amorphous HfO₂ bearing 6.7 fluorine atoms per square nanometer, Hf atom (bonded to 4 Cl, and to 2 F of the surface) of intact adsorbed HfCl4, adsorbed at an areal density of 0.84/nm² by PBEsol ΔSCF on r2SCAN+rVV10 geometries (remark: its lab check passed, but had no case like this; one small patch, and a learned potential made the glass; the surface is metastable, as it has a lower form; its calibration, in a metal, may not carry over; a bond of the surface opens; less sure for a transition metal in a compound) → Hf 4f7/2 core-level binding energy (CLBE, from the surface's pre-adsorption vacuum level, aligned to one measured peak) 22.42 eV